Simulation summary

Calculations on CdAlGaS4 (C2) with r2SCAN yield a mixing enthalpy with respect to I-4 CdGa2S4 and I-4 CdAl2S4 of 0.996 meV atom⁻¹.